At the a collision-limit estimate on ωB97M(2)//PBE0-D3(BJ) level, the gas-phase reaction ZrCl3(acac) → ZrCl2(acac) + Cl (acac: acetylacetonato) (remark: not checked against measurements) shows a log10 of an upper bound on the high-pressure rate constant in s⁻¹ (200 °C) of -29.5, a log10 of an upper bound on the high-pressure rate constant in s⁻¹ (300 °C) of -21.4 and a log10 of an upper bound on the high-pressure rate constant in s⁻¹ (400 °C) of -15.8. According to HSE06, F_P in single-layer phosphorene without substrate (remark: not checked against measurements) has a formation energy when neutral (from F2 gas and black P) of -1.53 eV and a formation energy when neutral (with P from the monolayer itself and the rest from the elements) of -1.52 eV. At the HSE06 level, a hydrogen interstitial defect paired with silicon replacing zirconium in monoclinic ZrO2 (in its lowest form at each charge) (remark: not checked against measurements) shows a lowest principal value of the elastic dipole (positive if it expands the crystal) (charge -1, Fermi level at the valence band top) of 6.1 eV, a middle principal value of the elastic dipole (positive if it expands the crystal) (charge -1, Fermi level at the valence band top) of 8.5 eV and a highest principal value of the elastic dipole (positive if it expands the crystal) (charge -1, Fermi level at the valence band top) of 13.8 eV. At the scalar-relativistic r2SCAN level, an isolated system of one neutral nickel atom and one neutral lutetium atom (lowest electronic state found, the interaction energy over the bare nuclei's repulsion) (remark: not checked against measurements) shows a screening function (1.3 Å apart) of 0.00113, a screening function (1.4 Å apart) of 0.000662, a screening function (1.5 Å apart) of 0.000344, a screening function (1.6 Å apart) of 0.000135, a screening function (1.8 Å apart) of -9.52e-05 and a screening function (2 Å apart) of -0.000193. According to HSE06, N on O's site in amorphous In-Ga oxide (In:Ga = 2:1) (mean over sites) (remark: a learned potential made the glass; not checked against measurements, and a related check on crystals missed; the RPA puts such levels lower in energy) has a transition level below conduction band (+1/-1) of 0.53 eV. At the r2SCAN ΔSCF on r2SCAN+rVV10 geometries level, a Ga atom (bonded to 3 I) of gaseous gallium triiodide (GaI3) (isolated molecule) (remark: its lab check passed, but lacked some of these elements; its calibration, in a metal, may not carry over) shows a core-level Ga 2p3/2 binding energy (from the vacuum level, calibrated to one measured line) of 1125.16 eV. According to PBE0-D3(BJ)//ωB97X-D3(BJ), the gas-phase ion-pair formation e⁻ + GaF3(PMe3) → GaF2(PMe3)⁺ + F⁻ + e⁻ (remark: not checked against measurements) has a thermochemical threshold energy at 0 K of 8.40 eV. According to B2GP-PLYP-D3(BJ)//ωB97X-D3(BJ), the gas-phase dissociative electron attachment e⁻ + SiEt(OMe)3 → Si(OMe)3⁻ + C2H5 (remark: not checked against measurements) has a thermochemical threshold energy at 0 K of 2.59 eV. At the ωB97M-V//PBE0-D3(BJ) level, the gas-phase reaction GaCl2(NHiPr) → GaCl2 + NHiPr (remark: not checked against measurements) shows a bond dissociation enthalpy at 298 K of 336.4 kJ/mol, a Gibbs energy of reaction at 298 K and 1 bar of 280 kJ/mol, a Gibbs energy of reaction at 500 K and 1 bar of 239 kJ/mol and a Gibbs energy of reaction at 700 K and 1 bar of 198 kJ/mol. According to LC-ωPBE-D3(BJ)/SMD//B3LYP-D4, the aqueous cleavage of the Ga-O bond of Ga(OH)2(H2O)-OSi(OH)3 (a cluster model of a silicate of Ga) by water (3 further explicit waters, in pure water, hydrolysis) (remark: this method missed its lab check; rough, as its top isn't a saddle; the metal has fewer neighbors than in many solids, so may react far more easily than its film; the metal may hold too few waters; ωB97M-V's barriers on metals are below measured ones; forms with a further bridge, which can be much lower, were left out) has a Gibbs energy barrier at 25 °C (largest rise from the reactants or any minimum reached first) of 33.0 kJ/mol and a log10 of the Eyring rate per bond in s⁻¹ (25 °C, in pure water) of 7.0. At the LDA level, zinc blende Al0.67Sc0.33N with Ca on 2.08% of the cation sites and Hf on 2.08% of the cation sites (stress-free, one quasi-random Al30Sc16HfCaN48 cell) (remark: not checked against measurements) shows an energy relative to the wurtzite phase of 123.2 meV per formula unit. At the ωB97M-V/SMD//B3LYP-D4 with no outer waters level, aqueous [Cu(C4H4O4)(H2O)5] (octahedral, doublet, ligand bound by 1 carboxyl O; ligand, in any protonation state: succinate) shows an intrinsic atomic orbital charge on Cu of 1.44 e, an intrinsic atomic orbital charge on the succinate ligand of -1.56 e, a mean intrinsic atomic orbital charge per water ligand of 0.02 e, an intrinsic atomic orbital charge on the most positive H of 0.439 e and a spin population on Cu of 0.79. According to LAK on r2SCAN geometries, SnO2 (P42/mnm) with Ce on 2.08% of the Sn sites (5.7×10²⁰ cm⁻³) (periodic array of neutral dopants, at the undoped r2SCAN lattice, no spin-orbit coupling) (remark: not checked against measurements) has a calculated band gap of the undoped host of 2.185 eV and a calculated gap between the doped cell's filled and empty bands (at the sampled k-points) of 2.310 eV. According to r2SCAN + a Boltzmann size-effect model, L12 Ru3Nb ((110) top surface, current along [001], single crystal with fully diffuse surfaces) (remark: not checked against measurements; its bulk resistivity comes from a calculation that missed its lab check) has a square-wire resistivity at 295 K (5 nm wide) of 23.1 μΩ cm, a square-wire resistivity at 295 K (10 nm wide) of 18.0 μΩ cm and a square-wire resistivity at 295 K (20 nm wide) of 15.3 μΩ cm. At the harmonic transition-state theory on r2SCAN+rVV10//rev-vdW-DF2 level, Al(CH3)(ad) + H(ad) → Al(ad) + CH4(ad) on Al/Ir-terminated IrAl(110) (remark: the same calculation in rev-vdW-DF2 missed its lab check on barriers) shows a log10 of the forward rate constant in s⁻¹ (200 °C, per site at unit coverages) of -9.6, a log10 of the forward rate constant in s⁻¹ (300 °C, per site at unit coverages) of -5.8, a log10 of the forward rate constant in s⁻¹ (400 °C, per site at unit coverages) of -3.2 and a log10 of the backward rate constant in s⁻¹ (300 °C, per site at unit coverages) of 3.7. At the r2SCAN level, C substituting for Si at the Σ11 (113)[1-10] symmetric tilt grain boundary in fluorite NiSi2 (substituting for Si 0.5 Å from the boundary plane, one solute atom per 0.72 nm²) (remark: not checked against measurements; the solute relaxes over 1 Å off that site) shows a segregation energy from a substitutional site in bulk NiSi2 (negative if bound) of -1.28 eV. At the ωB97X-D3(BJ) level, gaseous Cu(vtms)Cl (vtms: vinyltrimethylsilane, SiC5H12) shows a dipole moment of 6.47 D. At the transition-state theory with Eckart tunneling on PBE0-D3(BJ)//ωB97X-D3(BJ) level, the gas-phase reaction Al(CH3)3 + cyclo[CH2SiH2CH2SiH2] → Al(CH2SiH2CH2SiH2CH3)(CH3)2 (second reactant: a molecular model of a carbosilane ring of two Si; surface modeled: a low-k organosilicate) (remark: not checked against measurements) shows a log10 of the rate constant in cm³ molecule⁻¹ s⁻¹ (100 °C, high-pressure limit) of -26.7, a log10 of the rate constant in cm³ molecule⁻¹ s⁻¹ (200 °C, high-pressure limit) of -24.3, a log10 of the rate constant in cm³ molecule⁻¹ s⁻¹ (300 °C, high-pressure limit) of -22.6 and a log10 of the rate constant in cm³ molecule⁻¹ s⁻¹ (400 °C, high-pressure limit) of -21.5. At the B2GP-PLYP-D3(BJ)//ωB97X-D3(BJ) level, the gas-phase ion-pair formation e⁻ + Mo(CO)4(OH2) → Mo(CO)3(OH2)⁻ + CO⁺ + e⁻ (remark: not checked against measurements) shows a thermochemical threshold energy at 0 K of 14.66 eV. At the r2SCAN level, a phosphorus substitutional in cubic Cu [Fm-3m, #225] (remark: not checked against measurements) shows a formation energy relative to that of P's most stable site of 0.00 eV. According to r2SCAN+rVV10, a 6-atom Au cluster on bare GaN(10-10) (lowest form found, unreacted with the surface) (remark: this method missed its lab check; a larger cell may hold a lower, longer shape) has a binding energy per atom against isolated adatoms (positive if bound) of 0.81 eV, an energy to detach one atom as an isolated adatom of 0.94 eV, an energy per atom relative to the bulk metal of 0.72 eV, a binding energy per atom against free atoms (positive if bound) of 3.10 eV, an energy to split into adsorbed clusters of 4 and 2 atoms of 0.70 eV and an energy to split into adsorbed clusters of 3 and 3 atoms of 1.07 eV. At the HSE06 level, hexagonal Ni3La7 [P63mc, #186] (r2SCAN structure) shows a ballistic conductance per area (across the (0001) plane) of 0.267 ×10¹⁵ S/m², a ballistic conductance per area (across the (10-10) plane) of 0.216 ×10¹⁵ S/m², a ballistic conductance per area (across the (11-20) plane) of 0.221 ×10¹⁵ S/m² and a ballistic conductance per area (across the (10-11) plane) of 0.251 ×10¹⁵ S/m². According to RPBE//rev-vdW-DF2, the reaction AlF* + H* → Al* + HF* on Mo(321) (remark: this method puts whole depositions too far uphill) has a reaction energy (each species adsorbed separately) of 2.02 eV. At the r2SCAN level, a hydrogen interstitial defect paired with a hydrogen interstitial defect in rutile TiO2 [P42/mnm, #136] (charge +2, C1 symmetry, atom: the other of the defect's two H, with 1 O and 1 Ti as neighbours) (remark: the perfect host has unstable modes in r2SCAN) shows a bond angle O-H-Ti of 64 degrees, a distance H···O (to the nearest acceptor that the O-H faces) of 2.07 Å, a distance O···O (to the nearest acceptor that the O-H faces) of 3.04 Å and an angle O-H···O (to the nearest acceptor that the O-H faces) of 170 degrees.